DFT results

r2SCAN on r2SCAN+rVV10 geometries predicts that one H2 molecule in a-C:H with a hydrogen content of 36 at.% (simulation cell C$_{96}$H$_{54}$) (guest in the most stable position of one cell, its centre 2.8 Å from the nearest atom of the empty glass, nearest guest–host pair H–H at 2.56 Å) (remark: not checked against measurements; the glass is a bond-switching model) has a solution energy (relative to the free gas, negative if bound) of -0.03 eV. r2SCAN+rVV10 on r2SCAN geometries predicts that interstitial Cu in amorphous GeS$_2$ (charge state +1, E$_F$ at midgap, averaged over the lowest-energy site of each cell) (remark: not checked against measurements; a learned potential made the glass; the guest binds to a flaw of the glass in some cells) has an insertion energy relative to bulk Cu of 0.18 eV and an E$_{sol}$ vs. isolated Cu atom of -3.95 eV. PBEsol on rescaled r2SCAN geometries predicts that H in an interstitial position (H$_{\mathrm{i}}$) in RuSi (Pm-3m) (lowest-energy site, H coordinated by 2 Ru and 2 Si, relative to gas-phase H$_2$) (remark: not checked against measurements) has a solution energy without ZPE correction of 1.63 eV and a ZPE-corrected solution energy (ZPE from r2SCAN) of 1.72 eV. RPBE on r2SCAN geometries gives Ru on C's site in MoC (P-6m2) (rich limits set by the pure elements or spontaneous vacancies, ignoring other compounds) (remark: not checked against measurements; may not be converged with the cell's size) a heat of solution of bulk ruthenium at the Mo-rich limit of 6.30 eV and a heat of solution of bulk ruthenium at the C-rich limit of 6.67 eV. r2SCAN+rVV10 on rescaled r2SCAN geometries gives interstitial O in Ru (P63/mmc) (most stable site, O next to 4 Ru, O taken from O2 gas) (remark: the same calculation in r2SCAN missed its lab check on heats of solution) a solution energy without ZPE correction of 1.12 eV and a ZPE-corrected solution energy (ZPE from r2SCAN) of 1.19 eV. RPBE on r2SCAN geometries gives Mo in an interstitial position (Mo$_{\mathrm{i}}$) in Nb$_2$N (P-31m) (remark: not checked against measurements; a lower, disordered structure isn't counted) an E$_{sol}$(Mo) vs. bulk Mo of 6.48 eV. PBEsol on r2SCAN geometries gives Si on N's site in HfN (Fm-3m) (rich limits set by the pure elements or spontaneous vacancies, ignoring other compounds) (remark: not checked against measurements) a heat of solution of bulk silicon at the Hf-rich limit of 2.56 eV and a heat of solution of bulk silicon at the N-rich limit of 4.46 eV. r2SCAN+rVV10 predicts that one CO2 molecule in Si$_{42}$C$_{10}$O$_{64}$ model of amorphous silicon oxycarbide containing 9 at.% carbon and no hydrogen (min.-energy site, 1 cell, d(center–nearest atom) = 2.91 Å in pristine glass, min. contact d(C···O) = 2.93 Å) (remark: not checked against measurements; the glass is a bond-switching model; for the intact gas, which may also react with the glass) has a solution energy (relative to the free gas, negative if bound) of -0.53 eV and a solution-energy zero-point correction ΔE$_{ZPE}$ of 0.02 eV. RPBE on rescaled r2SCAN geometries gives one Ar atom captured by the Al monovacancy in NiAl (Pm-3m) (Ar adjacent to 8 Ni and 6 Al, E$_f$(vacancy) included, reference states: Ar gas for the solute, pure Al for the removed atom) (remark: not checked against measurements) a solution energy without ZPE correction of 8.16 eV and a ZPE-corrected solution energy (ZPE from r2SCAN) of 8.19 eV. DFT (r2SCAN) predicts that one H atom captured by the Ti monovacancy in TiAl (P4/mmm) (H coordinated by 3 Ti and 2 Al, vacancy formation energy included, H referenced to H$_2$ gas and removed Ti to elemental Ti) (remark: not checked against measurements; run without spin, though r2SCAN would give the crystal moments) has a solution energy without ZPE correction of 1.73 eV and a ZPE-corrected solution energy of 1.77 eV. PBEsol on rescaled r2SCAN geometries gives one H atom captured by the Ti monovacancy in TiAl$_3$ (I4/mmm) (H coordinated by 1 Ti and 3 Al, vacancy formation energy included, H referenced to H$_2$ gas and removed Ti to elemental Ti) (remark: not checked against measurements; a site further from the vacancy may bind it more) a solution energy without ZPE correction of 2.64 eV and a ZPE-corrected solution energy (ZPE from r2SCAN) of 2.67 eV. r2SCAN on r2SCAN+rVV10 geometries predicts that one H2 molecule in amorphous fluorinated silicon oxide (SiOF) with 7 at.% fluorine (simulation cell Si$_{36}$F$_8$O$_{68}$) (min.-energy site, 1 cell, d(center–nearest atom) = 2.97 Å in pristine glass, min. contact d(H···F) = 2.71 Å) (remark: not checked against measurements; the glass is a bond-switching model) has a solution energy (relative to the free gas, negative if bound) of -0.04 eV. r2SCAN on rescaled RPBE geometries predicts that C in an interstitial position (C$_{\mathrm{i}}$) in Ni (Fm-3m) (FM, ground-state site, C–Ni CN = 6, μ_C = μ(diamond)) (remark: the same calculation in RPBE missed its lab check on heats of solution; this functional tends to overestimate metals' moments) has a solution energy without ZPE correction of 1.09 eV. r2SCAN on r2SCAN+rVV10 geometries gives one H2 molecule in ZrO$_2$ (amorphous) (min.-energy site, 1 cell, d(center–nearest atom) = 2.39 Å in pristine glass, min. contact d(H···O) = 2.18 Å) (remark: not checked against measurements; a learned potential made the glass; for the intact gas, which may also react with the glass) a solution energy (relative to the free gas, negative if bound) of 0.16 eV. PBEsol on r2SCAN geometries gives W substituting for Zr (W$_{\mathrm{Zr}}$) in ZrB$_2$ (P6/mmm) (chemical potentials bounded by the elemental phases or spontaneous vacancy formation, competing compounds not considered) (remark: not checked against measurements; may not be converged with the cell's size) a heat of solution of bulk tungsten at the Zr-rich limit of 2.66 eV and a heat of solution of bulk tungsten at the B-rich limit of -0.59 eV. DFT (r2SCAN) predicts that interstitial Ag in amorphous Hf$_{41}$Si$_{11}$N$_{48}$ (inserted into the largest voids, then relaxed, average over sites) (remark: not checked against measurements; a learned potential made the glass) has an insertion energy relative to bulk Ag of 1.08 eV. DFT (r2SCAN) gives Co substituting for W (Co$_{\mathrm{W}}$) in WC (P-6m2) (chemical potentials bounded by the elemental phases or spontaneous vacancy formation, competing compounds not considered) (remark: not checked against measurements) a heat of solution of bulk cobalt at the W-rich limit of 3.02 eV and a heat of solution of bulk cobalt at the C-rich limit of 2.56 eV. PBE0-D3(BJ) on r2SCAN+rVV10 geometries gives one triplet O2 molecule in amorphous Si$_{46}$N$_{32}$C$_{26}$H$_{28}$ (SiCN:H, [H] = 21 at.%) (min.-energy site, 1 cell, d(center–nearest atom) = 2.49 Å in pristine glass, min. contact d(O···H) = 2.44 Å) (remark: not checked against measurements; the glass is a bond-switching model; the search can miss sites where the gas takes an electron or reacts; for the intact gas, which may also react with the glass) a solution energy (relative to the free gas, negative if bound) of -0.19 eV. RPBE on r2SCAN geometries gives an extra Ge atom in amorphous Ta36Si14N50 (relaxed from the largest voids, mean over sites) (remark: not checked against measurements; a learned potential made the glass; the glass settled further at some sites) an insertion energy relative to bulk Ge of 1.34 eV. r2SCAN on r2SCAN+rVV10 geometries predicts that one CO molecule in glassy phosphosilicate network of composition Si$_{32}$P$_4$O$_{74}$ with 0.125 P atoms per Si (min.-energy site, 1 cell, d(center–nearest atom) = 3.19 Å in pristine glass, min. contact d(C···O) = 3.13 Å) (remark: not checked against measurements; the glass is a bond-switching model) has a solution energy (relative to the free gas, negative if bound) of -0.11 eV. r2SCAN on r2SCAN+rVV10 geometries gives one HCl molecule in organosilicate glass (SiCOH) with one methyl group to each Si (modelled as Si22C22O33H66) (at one cell's lowest site, centred 2.7 Å from the nearest atom of the undisturbed glass, closest contact H to O 1.80 Å) (remark: not checked against measurements; the glass is a bond-switching model) a solution energy (relative to the free gas, negative if bound) of -0.28 eV. DFT (r2SCAN) gives Cu substituting for Ir (Cu$_{\mathrm{Ir}}$) in IrO$_2$ (P4$_2$/mnm) (chemical potentials bounded by the elemental phases or spontaneous vacancy formation, competing compounds not considered) (remark: not checked against measurements; a structure wasn't relaxed in its final electronic state) a heat of solution of bulk copper at the Ir-rich limit of 0.99 eV and a heat of solution of bulk copper at the O-rich limit of -1.86 eV. PBEsol on r2SCAN geometries predicts that interstitial La in amorphous SiO$_2$ (net charge 0, mean of per-cell minimum-energy sites) (remark: not checked against measurements; a learned potential made the glass) has an insertion energy relative to bulk La of 0.33 eV and an E$_{sol}$ vs. isolated La atom of -4.42 eV. DFT (r2SCAN) gives Ni in an interstitial position (Ni$_{\mathrm{i}}$) in MoN (Pnma) (remark: not checked against measurements; the perfect host can distort, which makes this less sure) an E$_{sol}$(Ni) vs. bulk Ni of 4.81 eV.